Simulation summary

Compound, Space group, Method, Electron-phonon coupling λ in r2SCAN
C2NbZr, "R-3m, No. 166", linear response in r2SCAN, 0.64
Ru2TaTi, "Fm-3m, No. 225", linear response in r2SCAN, 0.78
C2NTi3, "Immm, No. 71", linear response in r2SCAN, 0.38
C16 NiZr2, -, linear response in r2SCAN, 0.77
C3Ta2Ti, "P-3m1, No. 164", linear response in r2SCAN, 0.67
Ti2GeC MAX phase, P63/mmc, linear response in r2SCAN, 0.36
VW3, "Fm-3m, No. 225", linear response in r2SCAN, 0.18
Sc2V2C3, C2/m, linear response in r2SCAN, 0.35